| formula | space group | system | functional | remark | formation energy [eV] |
|---|---|---|---|---|---|
| Ga3Al3P5As | P2 | neutral As-on-P antisite (site 3 of 3), 24-atom cell, from the pure elements | DFT-PBEsol | - | 0.28 |
| tetragonal Pd9AgZn2 | P4/mmm, #123 | neutral Vac_Pd defect (site 2 of 4), 48-site supercell, all Δμ = 0 relative to the elemental phases | DFT (r2SCAN) | - | 1.14 |
| Mg4SnSb | P4/mmm | neutral Sb-on-Sn antisite, 48-atom cell, from the pure elements | MS-PBEl | doubtful: it includes the strain energy of another functional's geometry | 0.24 |
| tetragonal YPt2Cu | P4/mmm, #123 | neutral Y_Pt defect, 32-site supercell, all Δμ = 0 relative to the elemental phases | DFT-PBEsol | - | 2.37 |
| monoclinic ScHf5N6 | C2/m, #12 | neutral Vac_N defect (site 1 of 2), 36-site supercell, all Δμ = 0 relative to the elemental phases | PET-OMat-S (machine-learned potential) | - | 3.60 |
| cubic SrCaAgBi | F-43m, #216 | neutral Ag_Ca defect, 32-site supercell, all Δμ = 0 relative to the elemental phases | PET-OMat-S (machine-learned potential) | - | 1.56 |
| tetragonal TaIr2Cu | I4/mmm, #139 | neutral Ta_Cu defect, 32-site supercell, all Δμ = 0 relative to the elemental phases | hybrid DFT (HSE06) | doubtful: it includes the strain energy of another functional's geometry | -1.26 |
| tetragonal IrNi8 | I4/mmm, #139 | neutral H_i defect, Ni-rich environment, 27 atoms per supercell | DFT-PBEsol | - | 0.04 |
| cubic aluminum niobate | F-43m, #216 | neutral Vac_Al defect, 24-site supercell, all Δμ = 0 relative to the elemental phases | hybrid DFT (HSE06) | doubtful: it includes the strain energy of another functional's geometry | 16.78 |
| K2Li2SeTe | P4mm | neutral Te-on-Se antisite, 48-atom cell, from the pure elements | hybrid DFT (HSE06) | - | 0.33 |
| Hf2TiInN | P4/mmm | neutral Hf-on-Ti antisite, 30-atom cell, from the pure elements | hybrid DFT (HSE06) | doubtful: it includes the strain energy of another functional's geometry | 0.43 |
| hexagonal Ti7Co3 | P63mc, #186 | neutral H_i defect, Ti-rich environment, 40 atoms per supercell | DFT (r2SCAN) | - | -0.45 |